SnCuO2, sheet, +1.6% uniaxial strain along the shortest lattice vector, other dimensions fixed / DFT (PBE) (remark: doubtful) / work function φ: 5.20 eV